Simulation summary

r2SCAN meta-GGA predicts that Hf on Si's site next to Mg on Si's site in beta-Si3N4 (P63/m) (net spin 0 μB at charge 0 and 1 μB at charge -1) (remark: one vibration describes it poorly; from an extrapolated curve; such barriers missed their lab check, and real ones can be far lower) has a classical hole capture barrier at charge -1 from the configuration coordinate diagram of 0.51 eV.